monoclinic ZrO2, O vacancy adjacent to La at the Zr position, charge -2, spin 1/2, on the O site with 3 Zr at a mean 2.09 Å, about C1 symmetry, nucleus: Zr with 7 O at 2.11 to 2.26 Å, 3.27 Å from the atom with the most spin | PBEsol on HSE06 geometries (remark: hardly checked against measurements for such a metal; the orbital term is left out, and may be large; the isotropic part lacks core polarization) | axial hyperfine parameter b of ⁹¹Zr (defined by A∥ = a + 2b): -4.99 MHz
ZrHfO4 in No. 7, W at the Hf position, polar orthorhombic phase, Hf and Zr in alternate (001) planes, charge 0, spin 1, about C1 symmetry, nucleus: Zr with 7 O at 2.04 to 2.26 Å, 3.44 Å from the atom with the most spin | r2SCAN on HSE06 geometries (remark: hardly checked against measurements for such a metal; the isotropic part lacks core polarization; in a test radical the isotropic part was over 25% off the all-electron value) | axial hyperfine parameter b of ⁹¹Zr (defined by A∥ = a + 2b): -0.28 MHz